Calculated properties

r²SCAN+rVV10 run on lanthanum manganese antimonide (La₂MnSb₄) [P-4m2] finished: computed E_g^SOC = 0.00 eV
DFT (r2SCAN) run on Ca-Au-Al compound CaAu₈Al₄ [I4/mmm] finished: width of the energy range where the principal components of Re ε differ in sign = 0.00 eV, mean imaginary part of the interband dielectric function from 800 to 2500 nm = 53